{"formula": "HBr-covered Si(100), 3.4 molecules/nm² adsorbed on the clean p(2×2) buckled-dimer reconstruction", "case": "A = 1.18 nm² per surface cell", "xc": "r2SCAN+rVV10", "remark": "from a provisional projection", "bond-averaged H-Si ICOHP for added H atoms with Si coordination number 1 [eV]": -6.12, "average covalent bond order ICOBI between H and Si for newly added H bonded to 1 Si": 0.94}